Simulation summary

[DFT-r2SCAN] NbNi5Pt6 [Cmmm]: density of electronic states at εF = 0.80 per eV per atom
[DFT-r2SCAN] ordered Au3In0.5Ga0.5 [P4/mmm]: formation energy per atom = -0.06 eV/atom
[DFT-r2SCAN] Co2Ge3Ho3 [Cmcm]: average volume per atom = 18.7 Å³ per atom
[r2SCAN+rVV10] C16H23N3O6 [P1]: compression modulus = 14 GPa
[DFT-r2SCAN] La5Pd2Sn [I4/mcm]: ωp = 1.92 eV, square root of the mean-square Fermi velocity = 2.07 ×10⁵ m/s, product of electrical resistivity ρ and carrier mean free path λ = 31.1 ×10⁻¹⁶ Ω m², lowest free-carrier plasma energy = 1.56 eV, plasma frequency along the direction where it is highest = 2.08 eV, ρλ along the most favorable axis = 27.6 ×10⁻¹⁶ Ω m²
[DFT-r2SCAN] EuMnOSe [Cmc21]: europium electric field gradient (Vzz) = -14.9 ×10²¹ V/m², η of the EFG at Eu = 0.75, magnitude of e²qQ/h at the Eu site = 325 MHz, position of the highest-frequency peak in the europium NQR spectrum = 89.6 MHz, manganese electric field gradient (Vzz) = -8.20 ×10²¹ V/m², η of the EFG at Mn = 0.32
[DFT-r2SCAN] BaSrCuO3 [C2/m]: Pugh's ductility index (B/G) = 1.98, vl = 5.28 km s⁻¹, vt = 2.90 km s⁻¹, average acoustic velocity = 3.23 km s⁻¹, Debye temperature θD = 384 K, minimum phonon thermal conductivity = 0.98 W m-1 K-1
[DFT-r2SCAN] Ba10TiRu4O20 [Fmm2]: elastic constant C44 = 42.6 GPa, elastic constant C55 = 75.9 GPa, elastic constant C66 = 42.6 GPa
[DFT-r2SCAN] bismuth indate [Pna21]: valence-band separation Ev1 − Ev2 = 0.00 eV
[DFT-r2SCAN] Cu8Sb [I4/mmm]: mean Bader charge on copper atoms = 0.00 e, mean Bader charge on antimony atoms = 0.01 e
[DFT-r2SCAN] B10IrSr2 [Pbam]: formation energy per atom = -0.47 eV/atom
[DFT-r2SCAN] Au2Pd3Sn8 [Cmmm]: formation energy per atom = -0.15 eV/atom